First-principles data

Calculations on the solution-phase oxidation by HO2⁻ of the Ga–P linkage in Ga(OH)2(H2O)–PH2 (a cluster mimicking GaP, with water as solvent) (3 further explicit waters, etchant at 1 mol/L, multistep oxidation) with ωB97M-V/SMD//B3LYP-D4 (remark: this method missed its lab check; the change with temperature is unreliable; B3LYP-D4 and ωB97M-V disagree, so the saddle may be misplaced; probably too high, as this functional overestimates saddles with a long O-O bond; the metal has fewer neighbors than in many solids, so may react far more easily than its film; the metal may hold too few waters; ωB97M-V's barriers on metals are below measured ones) yield a Gibbs energy barrier at 80 °C (largest rise from the reactants or any minimum reached first) of 105.6 kJ/mol and a log10 of the Eyring rate per bond in s⁻¹ (80 °C, 1 mol/L of etchant) of -2.8.
With ωB97M-V/SMD//B3LYP-D4, we obtain for water attack that cleaves the Zr–N bond of the oxidized zirconium nitride surface model Zr(OH)3-NHZr(OH)3 in an aqueous medium (3 further explicit waters, in pure water, hydrolysis) (remark: this method missed its lab check; the change with temperature is unreliable; rough, as its top isn't a saddle; the metal has fewer neighbors than in many solids, so may react far more easily than its film; the metal may hold too few waters; ωB97M-V's barriers on metals are below measured ones; forms with a further bridge, which can be much lower, were left out) a Gibbs energy barrier at 80 °C (largest rise from the reactants or any minimum reached first) of 43.0 kJ/mol, a log10 of the Eyring rate per bond in s⁻¹ (80 °C, in pure water) of 6.5, a Gibbs energy barrier at 160 °C (largest rise from the reactants or any minimum reached first) of 41.7 kJ/mol and a log10 of the Eyring rate per bond in s⁻¹ (160 °C, in pure water) of 7.9.
With ωB97M-V/SMD//B3LYP-D4, we obtain for the Ga-As bond-breaking step in wet etching of GaAs (modeled by the Ga(OH)2(H2O)-AsH2 cluster) by liquid water (2 further explicit waters, in pure water, hydrolysis) (remark: this method missed its lab check; the change with temperature is unreliable; the metal has fewer neighbors than in many solids, so may react far more easily than its film; the metal may hold too few waters; ωB97M-V's barriers on metals are below measured ones) a Gibbs energy barrier at 80 °C (largest rise from the reactants or any minimum reached first) of 91.3 kJ/mol, a log10 of the Eyring rate per bond in s⁻¹ (80 °C, in pure water) of -0.6, a Gibbs energy barrier at 160 °C (largest rise from the reactants or any minimum reached first) of 106.8 kJ/mol and a log10 of the Eyring rate per bond in s⁻¹ (160 °C, in pure water) of 0.1.
With ωB97M-V/SMD//B3LYP-D4, we obtain for the aqueous cleavage of the Si-O bond of Si(OH)3-OAl(OH)3⁻ (a cluster model of a silicate of Al) by OH⁻ (3 further explicit waters, etchant at 1 mol/L, associative path) (remark: this method missed its lab check; the change with temperature is unreliable; continuum solvation is poor at so high a charge; the metal has fewer neighbors than in many solids, so may react far more easily than its film; the metal may hold too few waters; forms with a further bridge, which can be much lower, were left out) a Gibbs energy barrier at 80 °C (largest rise from the reactants or any minimum reached first) of 87.5 kJ/mol and a log10 of the Eyring rate per bond in s⁻¹ (80 °C, 1 mol/L of etchant) of -0.1.
With ωB97M-V/SMD//B3LYP-D4, we obtain for H3O⁺-mediated Si–N bond hydrolysis in Si(CH3)(OH)2–NHSiH3 (SiCN cluster model) in aqueous solution (3 further explicit waters, etchant at 1 mol/L, associative path) (remark: this method missed its lab check; the change with temperature is unreliable; ωB97M-V's Si-N barriers are far below those from measured etch rates) a Gibbs energy barrier at 80 °C (largest rise from the reactants or any minimum reached first) of 53.3 kJ/mol, a log10 of the Eyring rate per bond in s⁻¹ (80 °C, 1 mol/L of etchant) of 5.0, a Gibbs energy barrier at 160 °C (largest rise from the reactants or any minimum reached first) of 71.4 kJ/mol and a log10 of the Eyring rate per bond in s⁻¹ (160 °C, 1 mol/L of etchant) of 4.3.
With ωB97M-V/SMD//B3LYP-D4, we obtain for the aqueous cleavage of the Si-Cl bond of Si(SiH3)3-Cl (a cluster model of silicon after a halogen's etch) by F⁻ (3 further explicit waters, etchant at 1 mol/L, associative path) (remark: this method missed its lab check; the change with temperature is unreliable; rough, as its top isn't a saddle) a Gibbs energy barrier at 80 °C (largest rise from the reactants or any minimum reached first) of 45.8 kJ/mol and a log10 of the Eyring rate per bond in s⁻¹ (80 °C, 1 mol/L of etchant) of 6.1.
Calculations on H3PO4-assisted hydrolysis of the Si–O bond in the SiO2 cluster model Si(OSiH3)(OH)2-OSiH3 in aqueous solution (3 further explicit waters, etchant at 1 mol/L, associative path) with ωB97M-V/SMD//B3LYP-D4 (remark: this method missed its lab check; the change with temperature is unreliable) yield a Gibbs energy barrier at 80 °C (largest rise from the reactants or any minimum reached first) of 101.1 kJ/mol, a log10 of the Eyring rate per bond in s⁻¹ (80 °C, 1 mol/L of etchant) of -2.1, a Gibbs energy barrier at 160 °C (largest rise from the reactants or any minimum reached first) of 120.6 kJ/mol and a log10 of the Eyring rate per bond in s⁻¹ (160 °C, 1 mol/L of etchant) of -1.6.
Calculations on the cleavage of the Si–O bond by aqueous F⁻ in the Si(OSiH3)2Cl-OSiH3 cluster model of SiO2 (3 further explicit waters, etchant at 1 mol/L, associative path) with ωB97M-V/SMD//B3LYP-D4 (remark: this method missed its lab check; the change with temperature is unreliable; a lower path may exist) yield a Gibbs energy barrier at 80 °C (largest rise from the reactants or any minimum reached first) of 101.9 kJ/mol and a log10 of the Eyring rate per bond in s⁻¹ (80 °C, 1 mol/L of etchant) of -2.2.
Calculations on the aqueous cleavage of the Si-H bond of Si(GeH3)2(OH)-H (a cluster model of SiGe) by F⁻ (3 further explicit waters, etchant at 1 mol/L, associative path) with ωB97M-V/SMD//B3LYP-D4 (remark: this method missed its lab check; the change with temperature is unreliable; rough, as its top isn't a saddle) yield a Gibbs energy barrier at 80 °C (largest rise from the reactants or any minimum reached first) of 99.6 kJ/mol and a log10 of the Eyring rate per bond in s⁻¹ (80 °C, 1 mol/L of etchant) of -1.9.
With ωB97M-V/SMD//B3LYP-D4, we obtain for the cleavage of the Si–Si bond in the Si cluster model Si(OH)3-SiH3 by HCl in water (3 further explicit waters, etchant at 1 mol/L, its parts already together, direct path with no adduct) (remark: this method missed its lab check; the change with temperature is unreliable) a Gibbs energy barrier at 80 °C (largest rise from the reactants or any minimum reached first) of 129.5 kJ/mol and a log10 of the Eyring rate per bond in s⁻¹ (80 °C, 1 mol/L of preassociated etchant) of -6.3.
Calculations on the H2O2-induced oxidation in water of the Ge–Si linkage in a Ge(SiH3)3–SiH3 cluster representing SiGe (3 further explicit waters, etchant at 1 mol/L, one-step oxidation) with ωB97M-V/SMD//B3LYP-D4 (remark: this method missed its lab check; the change with temperature is unreliable; ωB97M-V's barriers for Ge and SiGe are far above those from measured etch rates) yield a Gibbs energy barrier at 80 °C (largest rise from the reactants or any minimum reached first) of 132.6 kJ/mol and a log10 of the Eyring rate per bond in s⁻¹ (80 °C, 1 mol/L of etchant) of -6.7.
With ωB97M-V/SMD//B3LYP-D4, we obtain for the Si-N bond-breaking step in wet etching of SiBN (modeled by the Si(NH2)3-NHBH2 cluster) by liquid water (3 further explicit waters, in pure water, associative path) (remark: this method missed its lab check; the change with temperature is unreliable; probably overstates the barrier, as another protonated group would leave first; ωB97M-V's Si-N barriers are far below those from measured etch rates) a Gibbs energy barrier at 80 °C (largest rise from the reactants or any minimum reached first, even off the path) of 100.4 kJ/mol, a log10 of the Eyring rate per bond in s⁻¹ (80 °C, in pure water) of -2.0, a Gibbs energy barrier at 160 °C (largest rise from the reactants or any minimum reached first, even off the path) of 103.5 kJ/mol and a log10 of the Eyring rate per bond in s⁻¹ (160 °C, in pure water) of 0.5.